## MnAsSe4 in C2/m, sheet, 2 layers
rVV10 results
mean distance to the nearest neighbour: 2.511 Å
height between the outermost atoms: 8.898 Å
mean spacing of the layers: 5.904 Å

## Sc3Pt2 in P-3m1, (10-10) surface, 3.9 Å film
r2SCAN meta-GGA results
mean distance to the nearest neighbour: 2.575 Å
distance between the film's outermost nuclei: 2.673 Å
shortest distance between two atoms: 2.538 Å

## SrAg2GeSi in I4mm, (100) surface, 4.4 Å film
r2SCAN meta-GGA results
mean distance to the nearest neighbour: 2.584 Å
distance between the film's outermost nuclei: 3.054 Å
shortest distance between two atoms: 2.374 Å

## (100) tetragonal K2LaN4Re surface in I-4, #82, 15.2 Å slab
r2SCAN meta-GGA results
mean distance to the nearest neighbour: 2.100 Å
distance between the film's outermost nuclei: 13.40 Å
shortest distance between two atoms: 1.793 Å

## (100) orthorhombic CuSbSe surface in Pmn21, #31, 5.7 Å slab
r2SCAN meta-GGA results
mean distance to the nearest neighbour: 2.462 Å
distance between the film's outermost nuclei: 4.017 Å
shortest distance between two atoms: 2.378 Å

## (010) monoclinic ordered Ga0.4Al0.6As surface in Cm, #8, 6.0 Å slab
HSE06 hybrid DFT results
mean distance to the nearest neighbour: 2.442 Å
distance between the film's outermost nuclei: 4.482 Å
shortest distance between two atoms: 2.425 Å

## (101) tetragonal In2La3Zn surface in P4/mmm, #123, 10.8 Å slab
r2SCAN meta-GGA results
mean distance to the nearest neighbour: 3.127 Å
distance between the film's outermost nuclei: 9.677 Å
shortest distance between two atoms: 2.867 Å

## (100) orthorhombic La2OSe2 surface in Cmc21, #36, 4.2 Å slab
HSE06 hybrid DFT results
mean distance to the nearest neighbour: 2.493 Å
distance between the film's outermost nuclei: 5.641 Å
shortest distance between two atoms: 2.204 Å

## (110) tetragonal GaPt5Zn4 surface in P4/mmm, #123, 8.0 Å slab
r2SCAN meta-GGA results
mean distance to the nearest neighbour: 2.606 Å
distance between the film's outermost nuclei: 7.025 Å
shortest distance between two atoms: 2.493 Å

## Na2PdCl6 in R-3, sheet, 3 layers
HSE06+D3 results
mean distance to the nearest neighbour: 2.419 Å
height between the outermost atoms: 13.67 Å
mean spacing of the layers: 5.487 Å

## (110) orthorhombic CsRbTe3 surface in Cmc21, #36, 6.8 Å slab
HSE06 hybrid DFT results
mean distance to the nearest neighbour: 3.136 Å
distance between the film's outermost nuclei: 5.843 Å
shortest distance between two atoms: 2.758 Å

## monoclinic Pt3S3Se5V in Cm, #8, atomically thin sheet, 1 layer thick
r2SCAN+D3(BJ) results
mean distance to the nearest neighbour: 2.418 Å
height between the outermost atoms: 3.111 Å
lattice constant a: 3.573 Å
lattice constant b: 12.17 Å

## (001) tetragonal Cu2Pt surface in I41/amd, #141, 16.7 Å slab
r2SCAN meta-GGA results
mean distance to the nearest neighbour: 2.586 Å
distance between the film's outermost nuclei: 14.81 Å
shortest distance between two atoms: 2.569 Å

## (100) tetragonal C2La3Si2 surface in I4/mmm, #139, 9.5 Å slab
r2SCAN meta-GGA results
mean distance to the nearest neighbour: 2.205 Å
distance between the film's outermost nuclei: 7.667 Å
shortest distance between two atoms: 1.730 Å

## Al2NiRh, thin film exposing the (110) face, thickness of about 12 Å, with substitution of the outermost Al by Co
DFT (PBEsol) results
mean distance to the nearest neighbour: 2.467 Å
height between the outermost atoms: 10.18 Å
distance from a replaced site to the nearest atom of the rest of the film: 2.480 Å

## TaSn3S6Se2 in Pm, sheet, 2 layers
r2SCAN+D3(BJ) results
mean distance to the nearest neighbour: 2.539 Å
height between the outermost atoms: 9.198 Å
mean spacing of the layers: 6.013 Å

## (101) tetragonal BiF2Sr2 surface in I4/mmm, #139, 3.9 Å slab
r2SCAN meta-GGA results
mean distance to the nearest neighbour: 2.571 Å
distance between the film's outermost nuclei: 2.176 Å
shortest distance between two atoms: 2.387 Å

## (100) tetragonal Ta8Ti surface in I4/mmm, #139, 14.7 Å slab
r2SCAN meta-GGA results
mean distance to the nearest neighbour: 2.794 Å
distance between the film's outermost nuclei: 12.79 Å
shortest distance between two atoms: 2.722 Å

## (100) orthorhombic SSeTeZn3 surface in Imm2, #44, 8.1 Å slab
r2SCAN meta-GGA results
mean distance to the nearest neighbour: 2.386 Å
distance between the film's outermost nuclei: 6.511 Å
shortest distance between two atoms: 2.282 Å

## (110) cubic MgPdPtZr surface in F-43m, #216, 13.7 Å slab
r2SCAN meta-GGA results
mean distance to the nearest neighbour: 2.749 Å
distance between the film's outermost nuclei: 11.78 Å
shortest distance between two atoms: 2.654 Å

## La4In3 in R-3, (11-20) surface, 14.6 Å film
r2SCAN meta-GGA results
mean distance to the nearest neighbour: 3.232 Å
distance between the film's outermost nuclei: 13.76 Å
shortest distance between two atoms: 3.143 Å

## (100) orthorhombic AuSb2Sn surface in Cmmm, #65, 11.8 Å slab
r2SCAN meta-GGA results
mean distance to the nearest neighbour: 2.795 Å
distance between the film's outermost nuclei: 9.106 Å
shortest distance between two atoms: 2.775 Å

## Sc2InS in R3m, (11-20) surface, 3.5 Å film
r2SCAN meta-GGA results
mean distance to the nearest neighbour: 2.597 Å
distance between the film's outermost nuclei: 2.270 Å
shortest distance between two atoms: 2.505 Å

## (11-20) hexagonal CsSe4TlY2 surface in P-6m2, #187, 8.3 Å slab
r2SCAN meta-GGA results
mean distance to the nearest neighbour: 2.898 Å
distance between the film's outermost nuclei: 7.463 Å
shortest distance between two atoms: 2.692 Å